DFT results

- GaGe (space group P63/mmc), fixed SnGe cell: DFT (PBEsol) (remark: doubtful: it relaxed to a cell whose proportions differ from the given one's by over 8%) computed bandgap 0.0 eV
- In3Al3P2As4 (space group Cm), +1.6% equibiaxial strain in (010): DFT (PBEsol) computed bandgap 0.6 eV
- Pt3SSe5 (space group P3m1), -2% biaxial strain in the (0001) plane: PBE+D3(BJ) computed bandgap 0.0 eV
- TeBr2 (space group P42/mnm), on the lattice of TeI2: HSE06@PBE computed bandgap 1.1 eV